* (111)-oriented Si slab with one Si-H bond per top atom, to which 1.7 HF per nm² is then added, recoil ejection of SiHF2 from the surface, single trajectory, recoil energy 4.473 eV, whole SiHF2 group kicked along the outward surface normal, 1 Si–Si bond to the surface, group's Si atom 0.65 Å below the topmost atom, 1.15 nm² cell, 0 K: r2SCAN molecular dynamics vertical displacement of SiHF2 at 14.8 fs 0.510 angstrom, vertical displacement of SiHF2 at 31.3 fs 1.02 angstrom, vertical displacement of SiHF2 at 50.8 fs 1.51 angstrom, vertical displacement of SiHF2 at 77.8 fs 2.02 angstrom, vertical displacement of SiHF2 at 115.3 fs 2.5 angstrom